Calculated properties

| Compound | Symmetry | System | Theory | Near-E_F spin polarization [%] | Maximum local spin moment [Bohr magnetons] |
|---|---|---|---|---|---|
| Sc₅FeSe₆ | P-31m, No. 162 | in the Sc₅FeTe₆ lattice | r2SCAN | -20.68 | 3.143 |